[revPBE] CdCo3O4 [P3m1]: maximum site-projected spin moment = 2.493 Bohr magnetons
[DFT (PBEsol)] cubic TiS2, -0.75% (001) biaxial strain: energy relative to the unstrained structure = 0.813 meV/atom, average in-plane stress (σxx + σyy)/2 (tensile > 0) = -0.679 GPa
[PBE+D3(BJ)] Ag3AuCl4 [I4/mmm] (remark: doubtful: it includes the strain energy of another functional's geometry): enthalpy of formation = -0.31 eV atom⁻¹
[DFT (r2SCAN)] BaY2Mn2O7 [I4/mmm]: net magnetization = 0.67 μB per atom
[DFT (r2SCAN)] VFe8Zn3O16 [P-4m2]: net magnetization = 1.32 μB per atom
[DFT (PBE)] La2YAl3O9 [P4/mmm], -0.75% (001) biaxial strain: electron band mass = 0.53 m_e
[AM05] BaSrZr2O6 [Amm2]: electron band mass = 0.53 m_e
[PBE+D3(BJ)] CuSnO2 [Imma], on the lattice of CdSnO2: mean nearest-neighbour (NN) spacing = 2.078 angstrom, average of the 4 shortest interatomic distances from the Cu site = 2.010 angstrom
[r2SCAN+D3(BJ)] W2Sn2S5Te3 [P3m1], +1% (0001) biaxial strain: average volume per atom = 23.1 Å^3/atom
[DFT (r2SCAN)] LaYScAlO6 [R3], +2.4% (10-10) biaxial strain: energy relative to the unstrained structure = 12.17 meV/atom, average in-plane stress (σxx + σyy)/2 (tensile > 0) = 6.877 GPa
[MACE-MPA-0 (machine-learned potential)] chalcopyrite MgSiP2, ε_[001] = -0.8%, uniaxial: energy relative to the unstrained structure = 0.152 meV/atom, stress along the uniaxial loading direction (positive for tension) = -0.281 GPa
[HSE06@PBE] CdI2, sheet: EA = 3.58 eV
[DFT (PBE)] Ni2AgTe4 [Fd-3m] (remark: doubtful: it includes the strain energy of another functional's geometry): enthalpy of formation = 0.03 eV atom⁻¹
[DFT-LDA] 1T-HfSe2: GH = 29.33 GPa, Young's modulus E in the Hill approximation = 70.60 GPa, elastic stiffness constant C11 = 128.2 GPa, elastic stiffness constant C12 = 24.74 GPa, elastic stiffness constant C13 = 9.34 GPa, elastic stiffness constant C33 = 52.16 GPa
[PBE+D3(BJ)] Hf2ZrSnTe8 [P2/m]: theoretical Eg = 0.00 eV
[SevenNet-0 (machine-learned potential)] TiAl2 [P-3m1]: enthalpy of formation = -0.27 eV atom⁻¹